Simulation summary

When BaMn2P2 (I4/mmm) is calculated with r²SCAN, the average partial charge on barium by Bader partitioning is 1.38 e, the average partial charge on manganese by Bader partitioning is 0.82 e and the average partial charge on phosphorus by Bader partitioning is -1.51 e.
We ran r²SCAN on monoclinic Ti3ZnIn (No. 12) and found that its density of electronic states at ε_F is 0.62 per eV per atom.
When orthorhombic Ca5LaGa6 (No. 65) is calculated with r²SCAN, the atomic volume is 24.8 Å³ per atom.
When cubic LiNbOsAl (No. 216) is calculated with r²SCAN, the density of electronic states at ε_F is 0.68 per eV per atom.